DFT results

cyclo-CH₂CH₂CH₂CH₂CH₂_ads at the Al/Co-terminated CoAl(110) surface / detailed balance with unit sticking on rev-vdW-DF2 (remark: this method missed its lab check on binding energies) / log10 k_des (s⁻¹) at 200 °C: 10.8 / log10 k_des (s⁻¹) at 300 °C: 11.8 / log10 k_des (s⁻¹) at 400 °C: 12.4
MoO2(acac)2 adsorbed on Mo(111), acac: acetylacetonate / detailed balance with unit sticking on rev-vdW-DF2 (remark: this method missed its lab check on binding energies; some starts fell apart, so it may be short-lived) / log10 k_des (s⁻¹) at 200 °C: -52.0 / log10 k_des (s⁻¹) at 300 °C: -39.0 / log10 k_des (s⁻¹) at 400 °C: -29.9
(CH3)3CNH2 adsorbed on Ir(111) / detailed balance with unit sticking on rev-vdW-DF2 (remark: this method missed its lab check on binding energies) / log10 k_des (s⁻¹) at 200 °C: 1.7 / log10 k_des (s⁻¹) at 300 °C: 4.4 / log10 k_des (s⁻¹) at 400 °C: 6.3
NO adsorbed on C54-TiSi₂(111) with Si termination / detailed balance with unit sticking on optB88-vdW//rev-vdW-DF2 (remark: the same calculation in rev-vdW-DF2 missed its lab check on binding energies) / log10 k_des (s⁻¹) at 200 °C: -10.9 / log10 k_des (s⁻¹) at 300 °C: -6.0 / log10 k_des (s⁻¹) at 400 °C: -2.6